DFT results

r2SCAN+D3(BJ) predicts that orthorhombic SiGeS4 in Pbcm (SL with (m, n) = (2, 2)) has a density of 2.528 g/cc, an average nearest-neighbor distance of 2.179 angstrom, a unit-cell edge length a of 11.43 angstrom, a lattice parameter b of 9.263 angstrom, a lattice constant c of 5.682 angstrom and an average nearest-neighbor distance around Si (CN = 4) of 2.143 angstrom.
Measurements on ZrC (Fm-3m) find a density of 6.44 g/cm³. DFT-PBE predicts that hexagonal zirconium(IV) carbide in P63mc has a density of 5.594 g/cc, an average nearest-neighbor distance of 2.224 angstrom, a unit-cell edge length a of 3.850 angstrom, a lattice constant c of 9.548 angstrom and an average nearest-neighbor distance around Zr (CN = 4) of 2.234 angstrom.
PET-MAD-S 1.6+D3(BJ) (machine-learned potential) predicts that an atomically thin sheet of indium(II) selenide has a ΔEf of -0.61 eV/atom.
DFT-r2SCAN predicts that a sheet of MoSeTe (remark: doubtful: it includes the strain energy of another functional's geometry) has a ΔEf of -0.49 eV/atom.
vdW-DF-cx predicts that a sheet of LuTlPI (two layers, turned 180°, Tl over I) (remark: doubtful) has an electron affinity of 4.03 eV.
DFT (LDA) gives an atomically thin sheet of InGaSe2 (bilayer, 180° twist, Se on top of In) a binding energy per unit area between the two layers of 0.154 J/m².
PW91 gives hexagonal BaLaAl2Si2 in P6/mmm (SL with (m, n) = (2, 2)) a density of states within about 0.4 eV of the Fermi energy of 0.523 states/eV per atom.
PBE+D3(BJ) predicts that a sheet of TiS2 (two layers, turned 180°, S over S) has a unit-cell edge length a of 3.366 angstrom, an average nearest-neighbor distance of 2.413 angstrom, an out-of-plane distance between the outermost atoms of 8.997 angstrom and a center-to-center interlayer distance of 6.127 angstrom.
DFT-PBEsol predicts that trigonal CdMgZn2Se2S2 in P3m1 (SL with (m, n) = (2, 2)) has a directionally averaged hole effective mass (harmonic mean) of 0.347 m₀, a Hill-averaged shear modulus GH of 21.46 GPa, an E_VRH of 57.63 GPa, a second-order elastic constant C11 of 89.79 GPa, a second-order elastic constant C12 of 47.80 GPa and a second-order elastic constant C13 of 41.03 GPa.
DFT-PBEsol predicts that monoclinic Pb4C2SiGe in Pm (SL with (m, n) = (1, 1)) has a cell volume per atom of 24.2 Å^3/atom.
PBE+D3(BJ) gives a sheet of SnSeTe (two layers, turned 180°, Te over Sn) (remark: doubtful) a vacuum work function of 5.32 eV.
PBE+D3(BJ) predicts that a sheet of CoO2 (two layers, parallel, O over Co) has a unit-cell edge length a of 2.806 angstrom, an average nearest-neighbor distance of 1.871 angstrom, an out-of-plane distance between the outermost atoms of 6.372 angstrom and a center-to-center interlayer distance of 4.497 angstrom.
PBE+D3(BJ) predicts that an atomically thin sheet of vanadium(IV) telluride (bilayer, one layer rotated by 180°, Te over deeper-lying Te) has a vacuum work function of 4.55 eV.
DFT (LDA) gives In3GaTe2SeS in P3m1 (1 + 1 superlattice) (remark: doubtful: it includes the strain energy of another functional's geometry) a ΔEf of -0.36 eV/atom.
PW91 gives tetragonal RhPt in P4/nmm (SL with (m, n) = (2, 2)) a density of states within about 0.4 eV of the Fermi energy of 1.545 states/eV per atom.
DFT-PBE gives trigonal W2CrMoN4 in P-3m1 (SL with (m, n) = (1, 1)) (remark: doubtful) a density of states within about 0.4 eV of the Fermi energy of 0.479 states/eV per atom.
PET-OMAD-S (machine-learned potential) gives a sheet of CdBr2 (remark: doubtful: it includes the strain energy of another functional's geometry) a ΔEf of -0.98 eV/atom.
HSE06@PBE gives tetragonal Ag2GaAlS4 in I-4 a calculated band gap of 2.64 eV.
PBEsol+U predicts that orthorhombic CrNF in Cmmm has a density of states within about 0.4 eV of the Fermi energy of 0.232 states/eV per atom, a spin polarization near the Fermi level of 99.82 % and a maximum local spin moment of 2.788 μB.
RPBE predicts that triclinic Ge2SnSiO8 in P1 (SL with (m, n) = (2, 2)) has a cell volume per atom of 16.6 Å^3/atom.
r2SCAN+D3(BJ)+SOC gives an atomically thin sheet of WSSe (bilayer, 180° twist, S above a hollow site) (remark: doubtful) an electron affinity of 3.41 eV.
DFT-PBEsol gives monoclinic Ag4CoCuSn2 in Pm (SL with (m, n) = (2, 2)) a density of 9.883 g/cc, an average nearest-neighbor distance of 2.710 angstrom, a unit-cell edge length a of 5.817 angstrom, a lattice parameter b of 4.568 angstrom, a lattice constant c of 10.01 angstrom and a ∠(a, c) of the conventional cell of 90.23 °.
PET-OMAD-S+D3(BJ) (machine-learned potential) gives In4AlGaN6 in Pc (2 + 2 superlattice) a B0 of 152 GPa.
DFT-PBEsol predicts that CuRuRhNiAl4 in Pm (2 + 2 superlattice) has a cell volume per atom of 12.8 Å^3/atom.